Simulation summary

[rMS-RPBEl] CaPtAs (P-6m2), neutral Ca vacancy, 24-atom cell (remark: doubtful): average DOS within approximately ±0.4 eV of the Fermi level = 0.449 states/eV per atom
[DFT (PBEsol)] Cu2 Ge1 Sn1 Y2 (P3m1) (remark: doubtful): average DOS within approximately ±0.4 eV of the Fermi level = 0.208 states/eV per atom
[DFT (r2SCAN)] C2 Hf1 Ti3 (P-3m1), Mn-on-Hf substitution, doped with 25% manganese: average DOS within approximately ±0.4 eV of the Fermi level = 0.725 states/eV per atom, near-EF spin polarization = 0.10 %, M_tot per cell = 3.079 μ_B, maximum local spin moment = 2.750 μ_B
[hybrid DFT (HSE06)] beta-Nb₂C, La-on-Nb substitution, 1 in every 18 substituted: average DOS within approximately ±0.4 eV of the Fermi level = 0.414 states/eV per atom
[optB88-vdW] SrRuCuO5 (C2/c): average DOS within approximately ±0.4 eV of the Fermi level = 0.676 states/eV per atom
[r²SCAN+rVV10] Co1 Ni1 Pt2 (Pmm2): average DOS within approximately ±0.4 eV of the Fermi level = 0.922 states/eV per atom, near-EF spin polarization = -62.82 %, maximum local spin moment = 2.185 μ_B
[WC] Au2 In1 Sb1 (P-6m2): average DOS within approximately ±0.4 eV of the Fermi level = 0.361 states/eV per atom
[hybrid DFT (HSE06)] NaTi5Se8 (C2/m): average DOS within approximately ±0.4 eV of the Fermi level = 0.393 states/eV per atom
[BEEF-vdW] Al2 Cr1 (Cmcm), neutral Al monovacancy (next to 10 Al and 4 Cr), supercell size: 48 atoms: average DOS within approximately ±0.4 eV of the Fermi level = 0.482 states/eV per atom, near-EF spin polarization = 0.35 %, M_tot per cell = 0.120 μ_B, maximum local spin moment = 2.181 μ_B
[BEEF-vdW] CsCl-type RuSi (Pm-3m), Li substituting for Ru, 1 in 16: average DOS within approximately ±0.4 eV of the Fermi level = 0.209 states/eV per atom
[DFT (LDA)] Mo3B2 (P4/mbm): average DOS within approximately ±0.4 eV of the Fermi level = 0.522 states/eV per atom
[MS0] Ga2 La2 Sn1 (P4/mbm), Cd-on-Sn substitution, 1 in every 6 substituted: average DOS within approximately ±0.4 eV of the Fermi level = 0.599 states/eV per atom
[HSE12s] Co4 Ge4 Sn2 Y1 (I-42m): average DOS within approximately ±0.4 eV of the Fermi level = 0.283 states/eV per atom
[HISS] Co2 Pd1 Se4 (C2/m): average DOS within approximately ±0.4 eV of the Fermi level = 0.244 states/eV per atom, ΔE_mix vs. C2/m Pd₃Se₄ and C2/m Co₃Se₄ = 107.6 meV atom⁻¹
[v2-sregTM] Ga2 Pd9 Ta1 (P4/mmm), neutral Ga on the Ta site, supercell size: 48 atoms: average DOS within approximately ±0.4 eV of the Fermi level = 0.503 states/eV per atom
[DFT (PBEsol)] V1 W2 (I4/mmm): average DOS within approximately ±0.4 eV of the Fermi level = 0.508 states/eV per atom
[DFT (r2SCAN)] Ga2 Hf1 Zr1 (C2): average DOS within approximately ±0.4 eV of the Fermi level = 0.527 states/eV per atom
[DFT (PBEsol)] In2 Zn1 (Fm-3m) (remark: doubtful): average DOS within approximately ±0.4 eV of the Fermi level = 0.317 states/eV per atom
[r²SCAN+D3(BJ)] Pt5S2Se3Te5 (P3m1), Sb substituting for Te (site 4 of 5), 1 in 15: average DOS within approximately ±0.4 eV of the Fermi level = 0.286 states/eV per atom
[HSEsol] Mo5 N6 W1 (R32), Sb-on-Mo substitution (site 1 of 3), 1 in every 20 substituted: average DOS within approximately ±0.4 eV of the Fermi level = 0.372 states/eV per atom
[DFT (PBEsol)] Ag1 B1 Pt2 (P2₁/m), Zn-on-Ag substitution, 1 in every 8 substituted: average DOS within approximately ±0.4 eV of the Fermi level = 0.257 states/eV per atom
[hybrid DFT (HSE06)] Pd1 Rh2 (I4/mmm), Ni-on-Rh substitution, 1 in every 18 substituted (remark: doubtful: the cells may be in different spin or electronic states, so their differences needn't come from the stated change): average DOS within approximately ±0.4 eV of the Fermi level = 0.562 states/eV per atom
[hybrid DFT (HSE06)] Ir3 Rh1 Si4 (Pm): average DOS within approximately ±0.4 eV of the Fermi level = 0.191 states/eV per atom
[DFT (PBEsol)] Cu4 Mg1 Y1 (F-43m), Au-on-Cu substitution, 1 in every 16 substituted: average DOS within approximately ±0.4 eV of the Fermi level = 0.459 states/eV per atom
[DFT (PBEsol)] Mo1 Ta3 Zn8 (P3m1), Cu-on-Zn substitution (site 1 of 4), 1 in every 24 substituted: average DOS within approximately ±0.4 eV of the Fermi level = 0.425 states/eV per atom
[DFT (PBEsol)] Co1 Fe4 Ga1 (P4/mmm), Zn-on-Ga substitution, 1 in every 4 substituted: average DOS within approximately ±0.4 eV of the Fermi level = 0.947 states/eV per atom, near-EF spin polarization = -25.84 %, maximum local spin moment = 2.583 μ_B
[r²SCAN+rVV10] B1 Ce1 Ni4 (P6/mmm), neutral Ni monovacancy (6-fold site), supercell size: 36 atoms: average DOS within approximately ±0.4 eV of the Fermi level = 1.238 states/eV per atom
[DFT (r2SCAN)] Al3 C4 Nb8 Ru1 (Imm2), neutral Nb monovacancy (site 2 of 4), supercell size: 32 atoms: average DOS within approximately ±0.4 eV of the Fermi level = 0.390 states/eV per atom
[hybrid DFT (HSE06)] Ag2 F8 Ga1 Ni1 (Cmmm), Cd-on-Ag substitution, 1 in every 4 substituted: average DOS within approximately ±0.4 eV of the Fermi level = 0.021 states/eV per atom, near-EF spin polarization = 29.31 %, M_tot per cell = 3 μ_B, maximum local spin moment = 1.795 μ_B
[HISS] Sb1 Te5 (P2/m), neutral Te monovacancy (next to 6 Te), supercell size: 48 atoms: average DOS within approximately ±0.4 eV of the Fermi level = 0.364 states/eV per atom
[r²SCAN+SOC] MgIn4Ga4 (I4/mmm), neutral In-on-Ga antisite, 27-atom cell: average DOS within approximately ±0.4 eV of the Fermi level = 0.386 states/eV per atom
[hybrid DFT (HSE06)] Gd1 In1 Pd1 (P31m), neutral Pd monovacancy (9-fold site), supercell size: 27 atoms: average DOS within approximately ±0.4 eV of the Fermi level = 0.483 states/eV per atom, near-EF spin polarization = -3.04 %, M_tot per cell = 67.54 μ_B, maximum local spin moment = 7.217 μ_B